DFT results

When the reaction Si-C + H2 → Si-H + H-C of one molecule with one Si-C bond in hydrogenated amorphous silicon carbonitride (a-SiCN:H, 39 at.% H, Si₃₆N₂₂C₂₈H₅₄ cell) (a single 1.95 Å bond, picked for its low TS energy, between the attacked Si (bound to 2 N, 2 C) and the leaving C (bound to 1 H, 3 Si, angles to the bond 85°, 108°, 122°)) is calculated with PBE0-D3(BJ) on r2SCAN+rVV10 geometries (remark: not checked against measurements; the glass is a bond-switching model), the energy of the molecule beside the bond before it reacts (relative to the free gas and the empty glass) is -0.16 eV.

We ran PBE0-D3(BJ) on r2SCAN+rVV10 geometries on the reaction Si-Si + H2 → Si-H + H-Si of one molecule with one Si-Si bond in hydrogenated amorphous silicon carbide (a-SiC:H, 42 at.% H, Si₄₀C₄₄H₆₀ cell) (at one 2.29 Å bond picked for a low transition state, with the attacked Si bonded to 2 C and 2 Si, and the leaving Si to 1 H, 2 C and 1 Si at angles of 94°, 107° and 116° to the bond) (remark: not checked against measurements; the glass is a bond-switching model) and found that its energy of the molecule beside the bond before it reacts (relative to the free gas and the empty glass) is 0.05 eV.

When the reaction Si-CH3 + H2 → Si-H + CH4 of one molecule with one Si-CH3 bond in Si₂₇C₁₈O₄₅H₅₄ model of porous organosilicate glass (SiCOH) with two methyls for every three silicon atoms (a single 1.84 Å bond, picked for its low TS energy, between the attacked Si (bound to 3 O, 1 C) and the leaving C (bound to 3 H, 1 Si, angles to the bond 109°, 111°, 112°)) is calculated with r2SCAN+rVV10 (remark: not checked against measurements; the glass is a bond-switching model), the energy of the molecule beside the bond before it reacts (relative to the free gas and the empty glass) is -0.07 eV.

When the reaction B-O + H2O → B-OH + H-O of one molecule with one B-O bond in borophosphosilicate glass with three B and two P to 14 Si (modelled as Si28B6P4O75) (at one 1.37 Å bond picked as typical, with the attacked B bonded to 3 O, and the leaving O to 1 B and 1 Si at an angle of 138° to the bond) is calculated with r2SCAN on r2SCAN+rVV10 geometries (remark: not checked against measurements; the glass is a bond-switching model), the energy of the molecule beside the bond before it reacts (relative to the free gas and the empty glass) is -0.37 eV.

We ran rev-vdW-DF2 on r2SCAN+rVV10 geometries on the reaction Si-O + H2 → Si-H + H-O of one molecule with one Si-O bond in Si₂N₂O (amorphous) (single site chosen for a low-energy transition state: bond length 1.64 Å, Si under attack with 1 O and 3 N neighbors, departing O with 2 Si neighbors and a bond angle of 115°) (remark: not checked against measurements; a learned potential made the glass) and found that its energy of the molecule beside the bond before it reacts (relative to the free gas and the empty glass) is 0.03 eV.

When the reaction Si-C + HBr → Si-Br + H-C of one molecule with one Si-C bond in a-SiBCN containing 8 at.% H (Si₂₈B₂₄N₅₄C₈H₁₀ cell) (a single 1.93 Å bond, picked for its low TS energy, between the attacked Si (bound to 3 N, 1 C) and the leaving C (bound to 2 B, 2 Si, angles to the bond 95°, 112°, 129°)) is calculated with rev-vdW-DF2 on r2SCAN+rVV10 geometries (remark: not checked against measurements; the glass is a bond-switching model; this glass's gap and easiest reactions may be those of defects), the energy of the molecule beside the bond before it reacts (relative to the free gas and the empty glass) is -0.55 eV.

We ran r2SCAN+rVV10 on the reaction Si-H + H2S → Si-SH + H2 of one molecule with one Si-H bond in Si₄₄N₆₂H₂₆ supercell representing amorphous SiN:H with 20 at% H (one representative 1.48 Å bond, attacked Si coordinated by 2 H and 2 N, leaving H by 1 Si) (remark: not checked against measurements; the glass is a bond-switching model; other bonds change too) and found that its energy of the molecule beside the bond before it reacts (relative to the free gas and the empty glass) is 0.94 eV.

When the reaction Si-F + H2 → Si-H + HF of one molecule with one Si-F bond in fluorinated silicate glass (SiOF) containing 7 at.% F (Si₃₆F₈O₆₈ cell) (one bond (r = 1.59 Å) selected for low E_TS, attacked Si with r(Si–F) = 1.59 Å and r(Si–O) = 1.60/1.60/1.62 Å, leaving F CN = 1 (Si)) is calculated with rev-vdW-DF2 on r2SCAN+rVV10 geometries (remark: not checked against measurements; the glass is a bond-switching model), the energy of the molecule beside the bond before it reacts (relative to the free gas and the empty glass) is -0.13 eV.